Simulation summary

[r2SCAN meta-GGA] InAs [P63mc], I2 stacking fault on (0001): expansion normal to the fault plane = -0.024 Å, potential energy offset for electrons across the fault, cation-face side minus anion-face side = -0.022 eV